Computed values

Within r2SCAN meta-GGA, Mn2FeCo2Ni7 in Pm is found to have a calculated density of 8.611 g/cm3, an avg. NN distance rNN of 2.475 Å, a lattice parameter a of 5.015 Å, a b lattice parameter of 3.553 Å, a cell length c of 7.912 Å and a cell angle beta (conventional cell) of 108.2 degrees.